We ran r2SCAN meta-GGA on neutral interstitial H in orthorhombic TiTaAl4 (space group No. 38) (36-atom cell) and found that its density of states within about 0.4 eV of the Fermi level is 0.407 states/eV per atom.
When a (0001)-oriented corundum-type rhodium(III) oxide surface (14.0 Å film) is calculated with GGA-PBE, the mean distance to the nearest neighbour is 2.008 Å, the distance between the film's outermost nuclei is 12.72 Å and the shortest distance between two atoms is 1.923 Å.
We ran PET-MAD-S 1.6 (machine-learned potential) on a neutral Mg vacancy defect in tetragonal Ba2Mg (space group No. 140) (24-atom cell, Ba-rich) and found that its formation energy is 0.3 eV.
When orthorhombic Fe2CoNi (space group No. 47) is calculated with PET-OMat-S (machine-learned potential), the shear modulus (Hill average) is 46.52 GPa, the Young's modulus (Hill average) is 126.4 GPa, the Poisson's ratio (Hill average) is 0.358, the longitudinal speed of sound in a polycrystal is 4.989 km/s, the transverse speed of sound in a polycrystal is 2.345 km/s and the elastic Debye temperature is 350.7 K.